Calculated properties

- diamond cubic silicon in Fd-3m, (N_i + Ge_Si) complex, charge 0, Cs symmetry, local vibrational mode: the highest of 3 found about its light atoms: HSE06 at r2SCAN's lattice (remark: further local modes may be missing) harmonic wavenumber (64-site cell, one k-point) 907 cm-1
- gas-phase reaction CoCp2 + NH3 → CoCp(NH2) + CpH: transition-state theory on CCSD(T)//PBE0-D3(BJ) (remark: not checked against measurements; the saddle lies below the separated products; a ground state's spin is unsure; a large T1 diagnostic; the products need a change of spin; the barrier from the reactants' complex may be much higher) log10 of the rate per molecule in s⁻¹ under 100 Pa of the co-reactant (200 °C) -15.0, log10 of the rate per molecule in s⁻¹ under 100 Pa of the co-reactant (300 °C) -11.9, log10 of the rate per molecule in s⁻¹ under 100 Pa of the co-reactant (400 °C) -9.7
- the gas-phase dissociation Al(OH)3⁺ → Al(OH)2 + OH⁺: ωB97M-V//ωB97X-D3(BJ) (remark: not checked against measurements) dissociation energy at 0 K 7.60 eV
- the gas-phase dissociative electron attachment e⁻ + ScCl2(NHMe) → ScCl(NHMe)⁻ + Cl: B2GP-PLYP-D3(BJ)//ωB97X-D3(BJ) (remark: not checked against measurements) thermochemical threshold energy at 0 K 4.40 eV
- CCCHCO/Co(0001) adsorption system: rev-vdW-DF2 shortest bond from adsorbate C to surface Co 1.85 Å, shortest bond from adsorbate O to surface Co 1.99 Å, longest C-C bond length within the adsorbate 1.44 Å, C-H bond length within the adsorbate 1.10 Å, C-O bond length within the adsorbate 1.29 Å
- α-quartz silica in P3221, point defect Cr_Si, charge 0, spin 1, about C2 symmetry, nucleus: O with 2 Si at 1.61 Å, 4.04 Å from the atom with the most spin, mean of 2 alike: HSE isotropic ¹⁷O hyperfine coupling a -0.61 MHz, axial ¹⁷O hyperfine coupling b (A∥ = a + 2b) -0.22 MHz, quadrupole coupling eQVzz/h of ¹⁷O -5.30 MHz, field-gradient asymmetry η 0.24, net spin on the atom (in its Voronoi cell) 0.001 electrons
- AlN(10-10), with one NH2 on each top Al and one H on each top N, band of the rock of NH2 bonded to Al (mixed with the Al-N stretch of NH2 bonded to Al; 4 modes per cell) at the reacting site before the step N-H* + Hf(NMe2)4 → N-Hf(NMe2)3* + HNMe2, 0.9 nm² cell: GGA-PBEsol (remark: not checked against measurements; less sure, as it couples to atoms that were held; rough, from few k-points) infrared intensity (per cell, summed over both in-plane directions) 390 km/mol
- rhodium in Fm-3m, [010] step on the (100) surface, unreconstructed, monatomic step, from vicinal (401), terrace width 7.5 Å: LDA on rescaled PBEsol geometries (remark: such dipoles came out smaller than the few measured ones) step dipole moment per period (positive if it lowers the work function) 0.222 D
- an isolated pair of neutral Na and Cl atoms, lowest electronic state found, classical scattering by the repulsive part of the potential, Cl striking Na at rest, by laboratory energy: scalar-relativistic r2SCAN (remark: not checked against measurements) nuclear stopping cross section (at 254 eV) 314 eV Å², nuclear stopping cross section (at 763 eV) 507 eV Å², nuclear stopping cross section (at 2542 eV) 785 eV Å², nuclear stopping cross section (at 7626 eV) 934 eV Å²
- Si40O40N18C10H14 model of amorphous SiOCN with 11 at.% hydrogen, one H2O molecule: transition-state theory on r2SCAN+rVV10 (remark: not checked against measurements; the glass is a bond-switching model; may hold only below about 10^1 Pa; for the intact gas, which may also react with the glass; uncertain by an order of magnitude or more; a real film may be far more permeable; in some cells the top is approximate, as no saddle converged) log10 of the permeability in mol/(m s Pa) (dilute gas, 25 °C, median over 5 cells) -16.8
- clean ruthenium (0001) surface, reaction Ru(tmm)(CO)3 → C7H5O3Ru* + H* (by C-H scission; Ru(tmm)(CO)3 = tricarbonyl(trimethylenemethane)ruthenium) at a full inhibitor layer of acetic acid (bound by AcOH → C2H3O2* + ½ H2; 7.6 per nm²), 1.57 nm² supercell, gas pressure 10 Pa: transition-state theory on optB88-vdW//r2SCAN+rVV10 (remark: not checked against measurements; from a constrained structure, not a true saddle; the inhibitors move aside, over an unknown barrier; with estimated vibrations) log10 of the rate constant of the reaction from the adsorbed state in s⁻¹ (250 °C) -41.0
- gaseous PbI3⁺, rearranged, cation of: lead triiodide: ωB97M-V//ωB97X-D3(BJ) ground-state spin multiplicity 1